First-principles data

| Crystal | Space group | Functional | Result |
|---|---|---|---|
| monoclinic SrSn3S4 (strontium tin sulfide) | Pm | r2SCAN+rVV10 | nearest-neighbour Sn–S distance 2.54 Å; nearest-neighbour Sr–S distance 2.99 Å |
| orthorhombic La5Ru2Pt2 intermetallic | Cmce | r2SCAN | nearest-neighbour La–Ru distance 2.93 Å; nearest-neighbour La–Pt distance 3.05 Å |